formula; system; functional; remark; result
oxygen vacancy with 2 incorporated hydrogen atoms near the interface of amorphous Al2O3 on amorphous In3GaZn2O8; 0.4 Å into the amorphous Al2O3 from interface 1; HSE06 hybrid DFT; "one site in one model; one charge is only metastable; the passivant doesn't stay bonded at the defect; its depth differs with its charge; this method missed its lab check"; transition level above valence band of amorphous In3GaZn2O8 (+4/+2) 2.76 eV
In_Hf near the a-HfO2/a-In3GaZn2O8 interface; 0.0 Å into the amorphous In3GaZn2O8 from interface 1, at a site bonded to 6 O; HISS; "one site in one model; a metastable level in HSE06; the same calculation in HSE06 missed its lab check"; transition level above valence band of amorphous In3GaZn2O8 (0/-1) 1.13 eV